Computed values

1. Cs2KBi in #216: DFT (r2SCAN) crystallographic density D_x 4.53 g/cm³, formation energy with respect to competing phases 15 meV atom⁻¹, cohesive energy E_c 1.63 eV per atom
2. IrSi5As3 in #1: DFT (LDA) crystallographic density D_x 5.66 g/cm³
3. Rb2NaVO4 in #82: DFT (r2SCAN) crystallographic density D_x 3.55 g/cm³, formation energy with respect to competing phases 46 meV atom⁻¹, cohesive energy E_c 4.66 eV per atom
4. Li2IrSb in #129: DFT (r2SCAN) crystallographic density D_x 8.71 g/cm³, cohesive energy E_c 3.60 eV per atom, electronic density of states at the Fermi level N(E_F) 0.36 per eV per atom
5. Ba2Ti2Nb3O9 in #123: DFT (r2SCAN) crystallographic density D_x 6.37 g/cm³, formation energy with respect to competing phases 10 meV atom⁻¹, cohesive energy E_c 6.61 eV per atom, electronic density of states at the Fermi level N(E_F) 0.28 per eV per atom
6. Ba2PbTeO6 in #148: DFT (PBEsol) crystallographic density D_x 7.31 g/cm³
7. lithium tetramolybdate (Li2Mo4O13) in #5: DFT (PBE) crystallographic density D_x 1.61 g/cm³, cohesive energy E_c 5.63 eV per atom
8. HfZr2Rh in I-42m: DFT (r2SCAN) crystallographic density D_x 9.43 g/cm³, formation energy with respect to competing phases 37 meV atom⁻¹, cohesive energy E_c 6.23 eV per atom, electronic density of states at the Fermi level N(E_F) 1.09 per eV per atom